At the r2SCAN level, Cu on Y's site in cubic Y2O3 in Ia-3 (on the 8a site with 6 O neighbours at a mean 2.28 Å) (remark: the spin is unsure) shows a unpaired electrons (charge +2) of 0.0, a unpaired electrons (charge +1) of 1, a unpaired electrons (charge 0) of 2, a unpaired electrons (charge -1) of 1, a unpaired electrons (charge -2) of 0.0 and a local moment on the Cu atom (charge +1, in its PAW sphere) of 0.40 μB.